Simulation summary

DFT-r2SCAN run on tetragonal RhIr2Al3 in P4/mmm finished: modulus of rigidity = 127 GPa, E = 323 GPa, lateral contraction ratio ν = 0.28, mass density = 11.8 g/cc, bulk modulus B = 240 GPa, universal anisotropy index A^U = 0.04